Q: What does RPBE-D3//r2SCAN+rVV10 give for iPrOH adsorbed on hydroxylated β-Ga2O3(010), with 5.8 terminal OH and 5.8 bridging OH per nm² (coverage 0.73 per nm², intact) (remark: not checked against measurements)?
A: The adsorption energy (negative if bound) is -0.89 eV.

Q: What does rev-vdW-DF2 give for hexafluorobutadiene/clean Ta(110) (intact molecule, surface coverage 0.81 nm^-2) (remark: the same calculation in r2SCAN+rVV10 missed its lab check; at best metastable, as a reacted form is lower in r2SCAN+rVV10)?
A: The adsorption energy (negative if bound) is -0.38 eV.

Q: What does rev-vdW-DF2 give for ZrF4 adsorbed on Al-terminated D023-ZrAl3(110) (remark: this method missed its lab check)?
A: The adsorption energy (negative if bound) is -2.19 eV and the formation energy (against Zr(s), HF(g) and H2(g)) is -8.58 eV.

Q: What does RPBE//rev-vdW-DF2 give for Al(N(CH3)2)3 adsorbed on Al-terminated RuAl(100) precovered with 1.9 Me-amd per nm² (1.61 nm² cell, Me-amd: N,N'-dimethylacetamidinate) (remark: the same calculation in rev-vdW-DF2 missed its lab check on clean surfaces)?
A: The adsorption energy (negative if bound) is 0.15 eV and the change in adsorption energy from the clean surface (positive if weaker) is 1.30 eV.

Q: What does RPBE-D3//r2SCAN+rVV10 give for N2O on a fluorinated rutile SnO2(110) slab with 4.7 terminal and 4.7 bridging F per square nanometre (intact molecule, surface coverage 0.78 nm^-2) (remark: not checked against measurements; depends on the slab's thickness)?
A: The adsorption energy (negative if bound) is -0.19 eV.

Q: What does rev-vdW-DF2 give for C6H6 on the mixed silicon/titanium-terminated Ti5Si3 (0001) surface (remark: this method missed its lab check; the program warned about an electronic state)?
A: The adsorption energy (negative if bound) is -1.93 eV and the formation energy (against CH4(g) and H2(g)) is 4.43 eV.

Q: What does RPBE-D3//r2SCAN+rVV10 give for atomic N adsorbed on GaN(0001), with H on three in four of the top Ga atoms (coverage of 0.95 × 10¹⁴ cm⁻²) (remark: not checked against measurements; the slab has an unscreened polarization field; at best metastable, as a reacted form is lower in r2SCAN+rVV10; a bond of the surface opens)?
A: The adsorption energy (negative if bound) is -1.46 eV and the adsorption energy (against half a free N2 molecule) is 3.60 eV.

Task: estimate the rev-vdW-DF2 result for SiH4 adsorbed on Ru(0001) precovered with 5.9 Cl per nm² (1.02 nm² cell) (remark: this method missed its lab check on clean surfaces; a pose with a barely broken bond is lower; an adsorbed state may be short-lived; only a state on top of the layer, and a chemisorbed one may have been missed; it may split as it lands).
Answer: adsorption energy (negative if bound) -0.21 eV

Q: What does HSE06-D3//r2SCAN+rVV10 give for N2O on the fully Si–Cl terminated Si(111) surface (intact molecule, surface coverage 0.87 nm^-2) (remark: not checked against measurements)?
A: The adsorption energy (negative if bound) is -0.13 eV.

Q: What does RPBE-D3//r2SCAN+rVV10 give for HBr adsorbed on chlorinated α-Al2O3(0001) bearing 5.1 terminal Cl and 5.1 bridging OH per nm² (intact molecule, surface coverage 0.73 nm^-2) (remark: not checked against measurements)?
A: The adsorption energy (negative if bound) is -0.06 eV.

Task: estimate the rev-vdW-DF2 result for C2H4 on N/Ir(111) at an N precoverage of 5.8 atoms/nm² (slab area 1.03 × 10⁻¹⁴ cm² per cell) (remark: this method missed its lab check on clean surfaces).
Answer: adsorption energy (negative if bound) -1.14 eV and change in adsorption energy from the clean surface (positive if weaker) 0.25 eV

Task: estimate the r2SCAN+rVV10//rev-vdW-DF2 result for adsorbed AlI3 on the Al-terminated (110) surface of Al3Ta at a preadsorbed Al coverage of 17.2 atoms nm⁻² (slab area 1.4 × 10⁻¹⁴ cm² per cell) (remark: the same calculation in rev-vdW-DF2 missed its lab check on clean surfaces).
Answer: adsorption energy (negative if bound) -1.42 eV and change in adsorption energy from the clean surface (positive if weaker) 1.32 eV

Q: What does rev-vdW-DF2 give for Rh(hfac)(CO)2 adsorbed on Rh(111) precovered with 0.6 hfac per nm² (1.57 nm² cell, hfac: hexafluoroacetylacetonate) (remark: this method missed its lab check on clean surfaces)?
A: The adsorption energy (negative if bound) is -3.24 eV and the change in adsorption energy from the clean surface (positive if weaker) is 0.14 eV.

Task: estimate the ωB97M-V//r2SCAN+rVV10 result for WF6 on the fully Ge–Cl terminated Ge(111) surface (intact molecule, surface coverage 0.80 nm^-2) (remark: not checked against measurements).
Answer: adsorption energy (negative if bound) -0.20 eV

Q: What does RPBE-D3//r2SCAN+rVV10 give for O3 on a β-Si3N4(10-10) substrate with NH2 and NH areal densities of 4.5 and 4.5 nm⁻², respectively (intact molecule, surface coverage 0.76 nm^-2) (remark: not checked against measurements; the gap nearly closes, so it's sensitive to the cell and method; at best metastable, as a reacted form is lower in r2SCAN+rVV10)?
A: The adsorption energy (negative if bound) is -0.67 eV.

Task: estimate the RPBE//rev-vdW-DF2 result for H2 on the Co/Si-terminated (100) surface of CoSi at an initial Cl coverage of 8.5 atoms nm⁻² (slab area 1.17 × 10⁻¹⁴ cm² per cell) (remark: the same calculation in rev-vdW-DF2 missed its lab check on clean surfaces; the surface itself rearranges).
Answer: adsorption energy (negative if bound) 0.23 eV and change in adsorption energy from the clean surface (positive if weaker) 0.66 eV

Q: What does RPBE//rev-vdW-DF2 give for a Co(CO)3(NO) adsorbate on Si-terminated CoSi2(111) bearing 5.4 N atoms nm⁻² (slab area 1.12 × 10⁻¹⁴ cm² per cell) (remark: the same calculation in rev-vdW-DF2 missed its lab check on clean surfaces; the surface itself rearranges; the layer rearranges into a higher form than its reference, and a lower one may exist; the layer has a lower arrangement that the search missed; may include a further rebuilding of the surface; the layer is metastable)?
A: The adsorption energy (negative if bound) is -0.17 eV.

Task: estimate the r2SCAN+rVV10//rev-vdW-DF2 result for adsorbed MoF6 on tetragonal MoSi2(112) (Si termination, 7.3 H/nm² preadsorbed) (slab area 1.24 × 10⁻¹⁴ cm² per cell) (remark: the same calculation in rev-vdW-DF2 missed its lab check on clean surfaces; the layer rearranges into a higher form than its reference, and a lower one may exist; a ligand has nearly left the adsorbed molecule).
Answer: adsorption energy (negative if bound) -2.78 eV and change in adsorption energy from the clean surface (positive if weaker) 0.37 eV

Q: What does rev-vdW-DF2//r2SCAN+rVV10 give for HCOOH on hydroxyl-covered wurtzite ZnO(0001), bridging OH density 5.6 nm⁻² (intact molecule, surface coverage 0.92 nm^-2) (remark: not checked against measurements; the slab has an unscreened polarization field; at best metastable, as a reacted form is lower in r2SCAN+rVV10; a bond of the surface opens)?
A: The adsorption energy (negative if bound) is -1.26 eV.

Task: estimate the rev-vdW-DF2 result for HI on the Al/Ir-terminated (110) surface of IrAl at an initial I coverage of 4.9 atoms nm⁻² (slab area 1.02 × 10⁻¹⁴ cm² per cell) (remark: this method missed its lab check on clean surfaces).
Answer: adsorption energy (negative if bound) -0.55 eV and change in adsorption energy from the clean surface (positive if weaker) 0.07 eV

Q: What does rev-vdW-DF2 give for SiH3CH3 adsorbed on Si-terminated PtSi(011) (axes b < a < c) precovered with 3.8 CH3 per nm² (slab area 1.58 × 10⁻¹⁴ cm² per cell) (remark: this method missed its lab check on clean surfaces)?
A: The adsorption energy (negative if bound) is -0.33 eV and the change in adsorption energy from the clean surface (positive if weaker) is -0.03 eV.

Task: estimate the optB88-vdW//rev-vdW-DF2 result for Al(N(CH3)2)3 adsorbed on Al-terminated θ-CuAl2(001) precovered with 2.2 acac per nm² (1.83 nm² cell, acac: acetylacetonate) (remark: the same calculation in rev-vdW-DF2 missed its lab check on clean surfaces; the surface itself rearranges; the layer rearranges into a higher form than its reference, and a lower one may exist; the layer has a lower arrangement that the search missed).
Answer: adsorption energy (negative if bound) -1.75 eV and change in adsorption energy from the clean surface (positive if weaker) 1.04 eV

Q: What does HSE06-D3//r2SCAN+rVV10 give for ZrCl4 on α-quartz SiO2(0001) with 9.7 F per nm² (intact molecule, surface coverage 0.70 nm^-2) (remark: not checked against measurements)?
A: The adsorption energy (negative if bound) is -0.51 eV.

Q: What does rev-vdW-DF2//r2SCAN+rVV10 give for the ClF3/In0.5Ga0.5As(110) adsorption system with a bare substrate (intact molecule, surface coverage 0.69 nm^-2) (remark: the same calculation in r2SCAN+rVV10 missed its lab check; partly dissociated, with a bond stretched by over 18%; the alloy is an ordered stand-in; at best metastable, as a reacted form is lower in r2SCAN+rVV10)?
A: The adsorption energy (negative if bound) is -1.58 eV.

Task: estimate the RPBE//rev-vdW-DF2 result for N2H4 adsorbed on Mo(321) precovered with 6.3 I per nm² (1.11 nm² cell) (remark: the same calculation in rev-vdW-DF2 missed its lab check on clean surfaces).
Answer: adsorption energy (negative if bound) -0.46 eV and change in adsorption energy from the clean surface (positive if weaker) 0.67 eV

Q: What does rev-vdW-DF2 give for a SiCl4 adsorbate on Si-terminated NbSi2(10-12) bearing 9.1 Cl atoms nm⁻² (slab area 1.53 × 10⁻¹⁴ cm² per cell) (remark: this method missed its lab check on clean surfaces; the surface itself rearranges; the layer rearranges into a lower form than its reference; the layer has a lower arrangement that the search missed; the search may have missed a lower arrangement of the layer; may include a further rebuilding of the surface)?
A: The adsorption energy (negative if bound) is -0.37 eV and the change in adsorption energy from the clean surface (positive if weaker) is 0.04 eV.

Task: estimate the r2SCAN+rVV10//rev-vdW-DF2 result for HCN adsorbed on Al/Co-terminated CoAl(110) precovered with 2.2 I per nm² (0.91 nm² cell) (remark: the same calculation in rev-vdW-DF2 missed its lab check on clean surfaces; the slab's lower magnetic state isn't used).
Answer: adsorption energy (negative if bound) -2.79 eV and change in adsorption energy from the clean surface (positive if weaker) -0.12 eV

Q: What does r2SCAN+rVV10 give for Si(OEt)4 adsorbed on bare Ti(0001) (intact molecule, surface coverage 0.84 nm^-2) (remark: this method missed its lab check; the slab's magnetism is unchecked; the slab's magnetism is probably much exaggerated; at best metastable, as a reacted form is lower in r2SCAN+rVV10)?
A: The adsorption energy (negative if bound) is -2.27 eV.

Task: estimate the RPBE//rev-vdW-DF2 result for Cl adatom on Si-precovered (8.9 per nm²), Si-terminated Mo3Si(110) (slab area 1.35 × 10⁻¹⁴ cm² per cell) (remark: the same calculation in rev-vdW-DF2 missed its lab check on clean surfaces).
Answer: adsorption energy (negative if bound) -3.17 eV and change in adsorption energy from the clean surface (positive if weaker) -0.29 eV

Q: What does RPBE//rev-vdW-DF2 give for TiBr4 adsorbed on Al-terminated γ-TiAl(110) precovered with 8.8 CH3 per nm² (1.37 nm² cell) (remark: the same calculation in rev-vdW-DF2 missed its lab check on clean surfaces; the surface itself rearranges; the layer rearranges into a lower form than its reference; the search may have missed a lower arrangement of the layer; may include a further rebuilding of the surface; the layer is metastable)?
A: The adsorption energy (negative if bound) is 0.33 eV.

Q: What does rev-vdW-DF2//r2SCAN+rVV10 give for WCl5 on an aminated monoclinic HfO2(001) slab with 3.8 bridging NH2 and 3.8 bridging OH per nm² (intact molecule, surface coverage 0.95 nm^-2) (remark: not checked against measurements; partly dissociated, with a bond stretched by over 18%; the surface is metastable, as it has a lower form)?
A: The adsorption energy (negative if bound) is -1.64 eV.

Q: What does ωB97M-V//r2SCAN+rVV10 give for amorphous Ta2O5 bearing 4.7 OH per nm², with adsorbed SiH2Cl2 (intact molecule, surface coverage 0.79 nm^-2) (remark: not checked against measurements; one small patch, and a learned potential made the glass; the surface is metastable, as it has a lower form; at best metastable, as a reacted form is lower in r2SCAN+rVV10)?
A: The adsorption energy (negative if bound) is -0.96 eV.